Calculated properties

r2SCAN+rVV10//rev-vdW-DF2 gives the Langmuir–Hinshelwood step MoO2F2* + AlH3* → AlH3F* + MoO2F* on Mo(110) (remark: the same calculation in rev-vdW-DF2 missed its lab check; a much lower path may exist; DFT didn't follow the whole path; a reactant or product has no intact minimum) an Ea relative to separately adsorbed reactants of 1.20 eV. RPBE//rev-vdW-DF2 gives H transfer from adsorbed HCOOH to adsorbed acac, giving Hacac* + HCOO*, on Ru(10-11) (Hacac: acetylacetone (enol), acac: acetylacetonate) (remark: the top lies below the separated reactants or products) an Ea relative to separately adsorbed reactants of -0.03 eV. rev-vdW-DF2 predicts that the CH3C(O)CHCHCHCH + O → CH3C(O)CHCHCHC + OH reaction with all species adsorbed on Rh(211) (remark: this method missed its lab check) has an Ea relative to separately adsorbed reactants of 0.61 eV.